| formula | case | functional | result |
|---|---|---|---|
| neutral Li atom interacting with a neutral Cl atom in vacuum | most stable electronic state found | scalar-relativistic r2SCAN | highest occupied molecular orbital energy at a separation of 0.6 Å -4.95 eV; highest occupied molecular orbital energy at a separation of 0.7 Å -4.60 eV; highest occupied molecular orbital energy at a separation of 0.8 Å -4.29 eV; highest occupied molecular orbital energy at a separation of 0.9 Å -3.86 eV; highest occupied molecular orbital energy at a separation of 1 Å -3.90 eV; highest occupied molecular orbital energy at a separation of 1.1 Å -4.77 eV |
| an isolated pair of neutral Mg and In atoms | lowest electronic state found | scalar-relativistic r2SCAN | highest occupied molecular orbital energy at a separation of 1.1 Å -5.18 eV; highest occupied molecular orbital energy at a separation of 1.2 Å -5.22 eV; highest occupied molecular orbital energy at a separation of 1.3 Å -5.04 eV; highest occupied molecular orbital energy at a separation of 1.4 Å -4.88 eV; highest occupied molecular orbital energy at a separation of 1.5 Å -4.74 eV; highest occupied molecular orbital energy at a separation of 1.6 Å -4.60 eV |